Simulation summary

Calculations on WPtSi (space group Pnma) with PET-OMat-S (machine-learned potential) yield a bulk modulus of 230 GPa.